Computed values

Formula	Space group	Case	Functional	Remark	Result	experimental value
YScB4	Immm	-	mBEEF	-	energy of formation -0.7 eV/atom	-
In2ZnMgSr	I-4m2	-	r2SCAN meta-GGA	-	density 5.203 g/cm³; mean distance to the nearest neighbour 2.971 Å; lattice constant a 4.606 Å; lattice constant c 12.24 Å; mean distance from the In site to its 5 nearest neighbours 2.830 Å	-
Cu2ZnGeS3Te	Cm	+4.5% shear strain between [001] and [010]	HSE06 hybrid DFT	-	mean distance to the nearest neighbour 2.326 Å; shortest distance from Cu to its first shell of neighbours 2.314 Å; longest distance from Cu to its first shell of neighbours 2.591 Å	-
Cu2AuLa3	P4/mmm	-	HSE12	doubtful	density of states within about 0.2 eV of the Fermi level 0.635 states/eV per atom	-
B2 GaCo	Pm-3m	ε_biax = +2% in the (111) plane	MACE-MPA-0 (machine-learned potential)	-	energy relative to the unstrained cell 9.864 meV/atom; mean in-plane stress, positive in tension 6.338 GPa	-
Cu3Au-type Ir3V	-	-	LDA (VWN)	-	density of states within about 0.2 eV of the Fermi level 0.571 states/eV per atom; mean Fermi velocity 4.672 10⁵ m/s	-
SnAu2BaSe4	I222	-	HSE06 hybrid DFT	-	theoretical band gap 1.6 eV	-
krypton	P6_3/mmc	under 3 GPa pressure	HSE12s	-	theoretical smallest direct gap 9.101 eV	Kr (solid, Fm-3m) at ambient pressure: band gap = 11.7 eV (20 K, optical absorption)